Computed values

We ran DFT-PBEsol on the band of the antisymmetric Si-O stretch of OH bonded to Si (mixed with the bend of OH bonded to Si; one mode per cell) at the reacting site before the step O-H* + (O)2Hf(C5H5)(NMe2)* → (O)3Hf(C5H5)* + HNMe2 (earlier: HfCp(NMe2)3 binds at O-H and loses NMe2 as HNMe2, then the grafted group loses NMe2 as HNMe2 to another O-H) on a-SiO2 terminated by OH at an areal density of 4.1 nm⁻² (1.5 nm² cell) (remark: not checked against measurements; one small patch, and a learned potential made the glass; rough, from few k-points) and found that its infrared intensity (per cell, summed over both in-plane directions) is 56 km/mol.